Calculated properties

compound; space group; theory; volume [Å³/atom]
monoclinic Ag-In-Ga compound Ag3In8Ga; C2, No. 5; r2SCAN; 23.4
triclinic Co2Pd3O9 (cobalt palladium oxide); P-1, No. 2; r2SCAN; 9.9
monoclinic Zr5Ta2Nb5O5N15; Cm, No. 8; r2SCAN; 13.4
Ba3LaSn4O12; Im-3m; r2SCAN; 14.4